Simulation summary

According to DD-r2SCAN, copper incorporated on the titanium sublattice in anatase (titanium(IV) oxide) (spin-polarized, total moment 5 μB at charge state +2 and 4 μB at charge state +1) (remark: the same atoms are lower as another defect; the host also self-traps holes; from an extrapolated curve; such barriers missed their lab check, and real ones can be far lower) has a height of the crossing point above the initial-state minimum in the configuration coordinate diagram, hole capture at q = +1 of 0.01 eV and a Marcus activation energy for hole capture by the defect in charge state +1 of 0.01 eV.
According to HISS, indium incorporated on the hafnium sublattice complexed with lutetium incorporated on the hafnium sublattice in monoclinic hafnium(IV) oxide (spin-polarized, total moment 0 μB at charge state 0 and 1 μB at charge state -1) (remark: one charge is never the lowest (negative U); the carrier changes its orbital on the way; one vibration describes it poorly; from an extrapolated curve; such barriers missed their lab check, and real ones can be far lower) has a classical barrier for electron capture at charge state 0 (configuration-coordinate diagram) of 0.01 eV and a Marcus-theory energy barrier to electron capture, initial charge 0 of 0.01 eV.
At the r2SCAN meta-GGA level, scandium incorporated on the silicon sublattice complexed with scandium incorporated on the silicon sublattice in 4H-carborundum (Si(k) and Si(k) sites, total magnetization 1 μ_B (q = -1) and 0 μ_B (q = -2)) (remark: the pair isn't bound at some charges; such barriers missed their lab check, and real ones can be far lower) shows a classical barrier for electron capture at charge state -1 (configuration-coordinate diagram) of 1.87 eV.
According to HSE06 hybrid DFT, boron incorporated on the gallium sublattice complexed with a vacant arsenic site in gallium monoarsenide (spin-polarized, total moment 0 μB at charge state +3 and 1 μB at charge state +2) (remark: one charge is never the lowest (negative U); such barriers missed their lab check, and real ones can be far lower) has a height of the crossing point above the initial-state minimum in the configuration coordinate diagram, hole capture at q = +2 of 0.01 eV.
According to DD-r2SCAN, As on N's site in wurtzite AlN (P63mc) (net spin 2 μB at charge +2 and 1 μB at charge +1) (remark: the spin is unsure; from an extrapolated curve; such barriers missed their lab check, and real ones can be far lower) has a height of the crossing point above the initial-state minimum in the configuration coordinate diagram, hole capture at q = +1 of 0.05 eV.
At the r2SCAN meta-GGA level, Fe on Ga's site next to a vacancy of N in wurtzite GaN (P63mc) (net spin 4 μB at charge +2 and 5 μB at charge +1) (remark: such barriers missed their lab check, and real ones can be far lower) shows a classical barrier for electron capture at charge state +2 (configuration-coordinate diagram) of 0.51 eV and a height of the crossing point above the initial-state minimum in the configuration coordinate diagram, hole capture at q = +1 of 0.13 eV.
At the DD-r2SCAN level, Ir on Ge's site in rutile GeO2 (P42/mnm) (net spin 1 μB at charge 0 and 0 μB at charge -1) (remark: such barriers missed their lab check, and real ones can be far lower) shows a classical barrier for electron capture at charge state 0 (configuration-coordinate diagram) of 0.24 eV, a Marcus-theory energy barrier to electron capture, initial charge 0 of 0.24 eV, a height of the crossing point above the initial-state minimum in the configuration coordinate diagram, hole capture at q = -1 of 2.18 eV and a Marcus activation energy for hole capture by the defect in charge state -1 of 2.08 eV.
At the r2SCAN meta-GGA level, an interstitial carbon atom in elemental silicon (spin-polarized, total moment 1 μB at charge state +1 and 0 μB at charge state 0) (remark: such barriers missed their lab check, and real ones can be far lower) shows a classical barrier for electron capture at charge state +1 (configuration-coordinate diagram) of 1.01 eV, a Marcus-theory energy barrier to electron capture, initial charge +1 of 0.95 eV and a Marcus activation energy for hole capture by the defect in charge state 0 of 0.01 eV.
According to HSE06 hybrid DFT, La on Hf's site in HfZrO4 (Pc) (net spin 1 μB at charge 0 and 0 μB at charge -1) (remark: the same atoms are lower as another defect; the host also self-traps holes; from an extrapolated curve; such barriers missed their lab check, and real ones can be far lower) has a height of the crossing point above the initial-state minimum in the configuration coordinate diagram, hole capture at q = -1 of 0.03 eV and a Marcus activation energy for hole capture by the defect in charge state -1 of 0.05 eV.
At the DD-r2SCAN level, the oxygen self-interstitial in bixbyite yttrium sesquioxide (spin-polarized, total moment 1 μB at charge state -1 and 0 μB at charge state -2) (remark: one charge is never the lowest (negative U); the host also self-traps holes; from an extrapolated curve; such barriers missed their lab check, and real ones can be far lower) shows a height of the crossing point above the initial-state minimum in the configuration coordinate diagram, hole capture at q = -2 of 0.23 eV.
At the HSE06 hybrid DFT level, arsenic incorporated on the oxygen sublattice in sapphire (aluminum(III) oxide) (spin-polarized, total moment 1 μB at charge state 0 and 0 μB at charge state -1) (remark: such barriers missed their lab check, and real ones can be far lower) shows a classical barrier for electron capture at charge state 0 (configuration-coordinate diagram) of 1.13 eV and a Marcus-theory energy barrier to electron capture, initial charge 0 of 1.14 eV.
At the HSE06 hybrid DFT level, a vacant silicon site in zircon-type ZrSiO4 (spin-polarized, total moment 1 μB at charge state -3 and 0 μB at charge state -4) (remark: one charge is never the lowest (negative U); the carrier changes its orbital on the way; from an extrapolated curve; such barriers missed their lab check, and real ones can be far lower) shows a height of the crossing point above the initial-state minimum in the configuration coordinate diagram, hole capture at q = -4 of 0.28 eV.
According to HISS, Be on Ga's site in β-Ga2O3 (C2/m) (on the Ga site with 4 O neighbours at a mean 1.84 Å, net spin 1 μB at charge 0 and 0 μB at charge -1) (remark: the host also self-traps holes; from an extrapolated curve; such barriers missed their lab check, and real ones can be far lower) has a height of the crossing point above the initial-state minimum in the configuration coordinate diagram, hole capture at q = -1 of 0.01 eV.
At the r2SCAN meta-GGA level, carbon incorporated on the nitrogen sublattice in sinoite (disilicon dinitride oxide) (spin-polarized, total moment 1 μB at charge state 0 and 0 μB at charge state -1) (remark: from an extrapolated curve; such barriers missed their lab check, and real ones can be far lower) shows a height of the crossing point above the initial-state minimum in the configuration coordinate diagram, hole capture at q = -1 of 0.42 eV.
At the r2SCAN meta-GGA level, Ru on Ti's site in tetragonal SrTiO3 (I4/mcm) (net spin 3 μB at charge +1 and 2 μB at charge 0) (remark: depends on the cell's size; may include a distortion of the host itself; from an extrapolated curve; such barriers missed their lab check, and real ones can be far lower) shows a classical barrier for electron capture at charge state +1 (configuration-coordinate diagram) of 0.01 eV.
At the HSE06 hybrid DFT level, carbon incorporated on the oxygen sublattice in rutile tin(IV) oxide (spin-polarized, total moment 0 μB at charge state +6 and 1 μB at charge state +5) (remark: it has rearranged away from the named sites; the same atoms are lower as another defect; one charge is never the lowest (negative U); an unsure charge correction; such barriers missed their lab check, and real ones can be far lower) shows a height of the crossing point above the initial-state minimum in the configuration coordinate diagram, hole capture at q = +5 of 0.05 eV.
According to DD-r2SCAN, Ti on Si's site next to a vacancy of N in β-Si3N4 (P63/m) (on the N site with 3 Si neighbours at a mean 1.73 Å, net spin 0 μB at charge -1 and 1 μB at charge -2, in a metastable form at charge -2) (remark: such barriers missed their lab check, and real ones can be far lower) has a classical barrier for electron capture at charge state -1 (configuration-coordinate diagram) of 1.05 eV and a Marcus-theory energy barrier to electron capture, initial charge -1 of 1.04 eV.
At the DD-r2SCAN level, an interstitial fluorine atom in bixbyite diindium trioxide (spin-polarized, total moment 1 μB at charge state 0 and 0 μB at charge state -1) (remark: one vibration describes it poorly; the host also self-traps holes; from an extrapolated curve; such barriers missed their lab check, and real ones can be far lower) shows a height of the crossing point above the initial-state minimum in the configuration coordinate diagram, hole capture at q = -1 of 0.02 eV and a Marcus activation energy for hole capture by the defect in charge state -1 of 0.00 eV.
According to DD-r2SCAN, As on Zr's site in monoclinic ZrO2 (P21/c) (net spin 0 μB at charge +1 and 1 μB at charge 0) (remark: one charge is never the lowest (negative U); one vibration describes it poorly; the carrier changes its orbital on the way; the host also self-traps holes; such barriers missed their lab check, and real ones can be far lower) has a height of the crossing point above the initial-state minimum in the configuration coordinate diagram, hole capture at q = 0 of 0.44 eV and a Marcus activation energy for hole capture by the defect in charge state 0 of 0.11 eV.
According to DD-r2SCAN, Co on Al's site in rhombohedral LaAlO3 (R-3c) (net spin 1 μB at charge +1 and 0 μB at charge 0) (remark: a lower electronic state was found; such barriers missed their lab check, and real ones can be far lower) has a height of the crossing point above the initial-state minimum in the configuration coordinate diagram, hole capture at q = 0 of 0.08 eV and a Marcus activation energy for hole capture by the defect in charge state 0 of 0.07 eV.
According to HSE06 hybrid DFT, a sulfur-vacancy complex in germanium (spin-polarized, total moment 1 μB at charge state -1 and 0 μB at charge state -2) (remark: less sure for a partly filled level; depends on the cell's size; from an extrapolated curve; such barriers missed their lab check, and real ones can be far lower) has a classical barrier for electron capture at charge state -1 (configuration-coordinate diagram) of 0.18 eV and a height of the crossing point above the initial-state minimum in the configuration coordinate diagram, hole capture at q = -2 of 0.93 eV.
At the HISS level, Os on Zn's site in wurtzite ZnO (P63mc) (net spin 2 μB at charge +2 and 3 μB at charge +1, in a metastable form at charge +2) (remark: a lower electronic state was found; the spin is unsure; from an extrapolated curve; such barriers missed their lab check, and real ones can be far lower) shows a classical barrier for electron capture at charge state +2 (configuration-coordinate diagram) of 0.03 eV, a Marcus-theory energy barrier to electron capture, initial charge +2 of 0.03 eV and a Marcus activation energy for hole capture by the defect in charge state +1 of 0.23 eV.
According to HISS, a vacant indium site complexed with an interstitial hydrogen atom in indium gallium zinc oxide (P2/m) (with an ordered cation distribution, In sublattice site surrounded by 6 O at 2.19 Å on average, net spin moment 1 μB when the charge is -1 and 0 μB when it is -2) (remark: such barriers missed their lab check, and real ones can be far lower) has a classical barrier for electron capture at charge state -1 (configuration-coordinate diagram) of 0.12 eV, a Marcus-theory energy barrier to electron capture, initial charge -1 of 0.14 eV and a Marcus activation energy for hole capture by the defect in charge state -2 of 0.05 eV.